Simulation summary

Crystal, Symmetry, Case, Functional, Theoretical band gap [eV], lab value
Cs4AgBr3, No. 65, -, DD-r²SCANH, 3.72, -
MgTiCuIn, P4mm, "(110) surface, 8.5 Å film", HSE, 0.00, -
HfTi2Se, -, "thin (110)-oriented layer, thickness: approx. 10 Å, indexing: ordered cell, substitution: Mo for outermost Ti", HSE, 0.00, -
Sr2CdAs2 (1 0 0), No. 36, 4.4 Å thick film, LDA, 0.50, -
BSe, No. 164, "2D form, 3-layer stack", EV93, 2.52, -
Mn2ZnC (11-20), No. 166, 8.4 Å thick film, HSE, 0.00, -
Ca2BiF (0 0 1), No. 14, 6.9 Å thick film, GW (G0W0 from r²SCAN), 2.39, -
CdHg3Ge2Te8, C2, -, LC-ωPBE, 5.59, -
SrCa5Zn6, No. 65, -, r²SCAN+SOC, 0.00, -
PbZrF6, No. 67, -, HSE, 6.49, -
BaIrPtS6, P312, -, optB86b-vdW, 0.00, -
HfTi2SiO8 (0 1 0), No. 35, 9.7 Å thick film, HISS+SOC, 3.48, -
CaRhFeAs2, No. 22, -, LDA, 0.00, -
Ni2TeSe3, No. 166, "2D form, 2-layer stack", r²SCAN+rVV10, 0.00, -
B5P2AsSb2 (1 0 0), No. 5, 7.7 Å thick film, HSE, 0.80, -
RuRh4Al5 (1 0 1), No. 123, 11.7 Å thick film, HSE, 0.00, -
Ba2HgO2Br2 (0 1 0), No. 12, 8.5 Å thick film, HSE, 4.44, -
V2RhPt3 (1 1 0), No. 25, 4.4 Å thick film, HSE, 0.00, -
L12 Pt3In, -, -, GGA-PBEsol, 0.00, "band gap 0 eV (Cu3Au type, a metal, no gap)"
Zr2Ni2Au (1 0 1), No. 127, 10.4 Å thick film, HSE, 0.00, -
MgCdZn2Te4 (11-20), No. 156, 8.8 Å thick film, HISS, 3.20, -
Na2Fe2OSe2 (1 0 0), No. 139, 6.0 Å thick film, HSE, 0.00, -
IrNiGe2, Pmc21, "(010) surface, 11.9 Å film", HSE, 0.00, -
InN, P42/mnm, -, r²SCAN, 0.15, "InN (phase not stated): band gap 0.7 eV (298 K, low doping, approximate)"